DFT results

crystal; symmetry; case; functional; remark; result
hexagonal TaC; P63mc; (10-10) surface, thickness t = 14.7 Å; DFT-PBE; -; D(E) averaged from about 0.2 eV below to about 0.2 eV above E_F 0.357 states/eV per atom
Ba2Sn; Pnma; -; DFT-PBE; -; volume per atom 44.8 Å^3/atom
rhombohedral ordered CdS0.8Se0.2; R3m; (11-20) surface, thickness t = 4.2 Å; DFT-PBEsol; -; calculated band gap 2.04 eV
SiO2; -; (110) thin film, thickness: approx. 12 Å; DFT-HSE06; -; calculated direct gap E_g,dir 5.817 eV
3R-TaS2; R3m; -; PBE+D3(BJ); -; "D(E) averaged from about 0.2 eV below to about 0.2 eV above E_F 0.728 states/eV per atom; Fermi-surface average of v_F 2.789 10⁵ m/s"
trigonal ordered Ba0.5Ca0.5Ga2P2; P-3m1; (11-20) surface, thickness t = 5.9 Å; optB88-vdW; -; work function Φ 3.84 eV
WSeS; C2/m; sheet, 2 layers; PBE+D3(BJ); -; ionization potential (IP) 5.04 eV
rutile RuO2; -; (001) surface, thickness t = 6.2 Å; DFT-PBE; doubtful: it includes the strain energy of another functional's geometry; surface energy per unit area 1.64 J/m²
TaWSSe3; P3m1; Nb substituting for Ta, 1 in 4; r2SCAN+D3(BJ)-ATM; doubtful: it includes the strain energy of another functional's geometry; substitution energy -0.10 eV
Ba2AlSb; -; (010) thin film, thickness t ≈ 10 Å (ordered-cell indices); DFT-PBE; -; work function Φ 2.83 eV
WC-type TaN; -; neutral H_i, Ta-rich limit, 36-atom supercell; MACE-MPA-0 (machine-learned potential); -; ΔE_f 0.48 eV
trigonal ordered In0.5Ga0.5N; P3m1; (11-20) surface, thickness t = 8.4 Å; PBE+D4; -; ionization potential (IP) 5.42 eV